Calculated properties

[ωB97M-V//ωB97X-D3(BJ)] gas-phase dissociation Si(vinyl)2⁻ → Si(vinyl) + C2H3⁻ (remark: not checked against measurements): ΔE_diss(0 K) = 3.86 eV
[ωB97M-V//ωB97X-D3(BJ)] gas-phase elimination of atomic hydrogen from InHCl₂⁺ yielding InCl₂⁺ (remark: not checked against measurements): ΔE_diss(0 K) = 0.45 eV